Calculated properties

Within PBE, hexagonal ordered Mg0.625Hg0.375 in P6_3/mcm (+3% shear, axes [1-100] and [11-20]) (remark: doubtful) is found to have a D(E) averaged from about 0.4 eV below to about 0.4 eV above EF of 0.318 states/eV per atom and an energy relative to the unstrained structure of 1.655 meV per atom.
rhombohedral La3Pt2 intermetallic in R-3 was studied in PBEsol, where its D(E) averaged from about 0.4 eV below to about 0.4 eV above EF equals 0.950 states/eV per atom.
LaNdB8C4 in I4/mmm was studied in LDA (remark: not the ground state), where its D(E) averaged from about 0.4 eV below to about 0.4 eV above EF equals 0.712 states/eV per atom, its spin polarization near EF equals 61.86 % and its maximum site-projected spin moment equals 3.099 Bohr magnetons.
Within LDA, WSnS3Te in P-6m2 is found to have a D(E) averaged from about 0.4 eV below to about 0.4 eV above EF of 0.229 states/eV per atom.
Nb2WMoSe8 in Pmm2 was studied in GFN1-xTB (tight binding), where its D(E) averaged from about 0.4 eV below to about 0.4 eV above EF equals 0.551 states/eV per atom.
Within AM05, monoclinic PtNi6 intermetallic in C2/m (ISPIN = 1) (remark: doubtful) is found to have a D(E) averaged from about 0.4 eV below to about 0.4 eV above EF of 2.027 states/eV per atom.
monoclinic hafnium zirconium vanadium nitride Hf2Zr3VN6 in C2 (uniaxial strain ∥ [010]: +3%, transverse dimensions constant) was studied in PBE, where its D(E) averaged from about 0.4 eV below to about 0.4 eV above EF equals 0.375 states/eV per atom.
Within r²SCAN+rVV10, ZrCo6Ge6 in P6/mmm (+3% biaxial strain in the (0001) plane, other dimensions held) is found to have a D(E) averaged from about 0.4 eV below to about 0.4 eV above EF of 0.619 states/eV per atom, an energy relative to the unstrained structure of 27.23 meV per atom and a mean biaxial stress (tension positive) of 10.55 GPa.
hexagonal hafnium zirconium nitride HfZr2N3 in P-6m2 ((0001)-plane biaxial strain: +1%) was studied in PBEsol, where its D(E) averaged from about 0.4 eV below to about 0.4 eV above EF equals 0.243 states/eV per atom, its energy relative to the unstrained structure equals 4.151 meV per atom and its mean biaxial stress (tension positive) equals 6.019 GPa.
Within LDA, B2 MnV is found to have a D(E) averaged from about 0.4 eV below to about 0.4 eV above EF of 0.512 states/eV per atom.
Within WC, monoclinic FePtNi2 intermetallic in P2/m is found to have a D(E) averaged from about 0.4 eV below to about 0.4 eV above EF of 0.936 states/eV per atom, a spin polarization near EF of -48.53 % and a maximum site-projected spin moment of 2.959 Bohr magnetons.
hexagonal Laves phase NbFe2 ((0001)-plane biaxial strain: +2%) was studied in PBEsol, where its D(E) averaged from about 0.4 eV below to about 0.4 eV above EF equals 1.412 states/eV per atom, its spin polarization near EF equals -5.56 % and its maximum site-projected spin moment equals 1.416 Bohr magnetons.